{"formula": "gas-phase reaction V(NiPr2)4 → V(NiPr2)3 + NiPr2", "xc": "PBE0-D3(BJ)", "d(V-N) to the leaving ligand in the reactant [Å]": 1.896, "Wiberg-Mayer bond order to the leaving group (total)": 0.91, "compliance-based force constant of the bond that breaks [N/m]": 274, "atoms-in-molecules (AIM) charge on the leaving ligand in the reactant [e]": -0.50, "electronic bond dissociation energy without fragment relaxation [kJ/mol]": 319}
{"formula": "gas-phase reaction V(NtBu)(NEtMe)3 → V(NtBu)(NEtMe)2 + NEtMe", "xc": "PBE0-D3(BJ)", "d(V-N) to the leaving ligand in the reactant [Å]": 1.874, "Wiberg-Mayer bond order to the leaving group (total)": 0.85, "compliance-based force constant of the bond that breaks [N/m]": 305, "atoms-in-molecules (AIM) charge on the leaving ligand in the reactant [e]": -0.49, "electronic bond dissociation energy without fragment relaxation [kJ/mol]": 332}
{"formula": "the gas-phase reaction VCl3(NCO) → VCl3 + NCO", "xc": "PBE0-D3(BJ)", "d(V-N) to the leaving ligand in the reactant [Å]": 1.810, "Wiberg-Mayer bond order to the leaving group (total)": 0.93, "compliance-based force constant of the bond that breaks [N/m]": 355, "atoms-in-molecules (AIM) charge on the leaving ligand in the reactant [e]": -0.50, "electronic bond dissociation energy without fragment relaxation [kJ/mol]": 351}